According to PET-OMat-S (machine-learned potential), a (010)-oriented surface of C2GeSi5 (Cm) (3.5 Å thick film) has a surface energy of 1.0 J/m².

At the PBE level, a neutral N vacancy in NbN (I41md) (36-atom cell) shows a calculated gap between filled and empty levels of 0.000 eV.

At the r2SCAN level, a neutral In antisite on the Al site in AlGa2InO6 (R3) (pure-element reservoirs, 40-atom supercell) shows a formation energy of 4.3 eV.

At the PBEsol level, a neutral Ti antisite on the Si site in TiBaSi3O9 (P-6c2) (pure-element reservoirs, 28-atom supercell) shows a formation energy of -0.1 eV.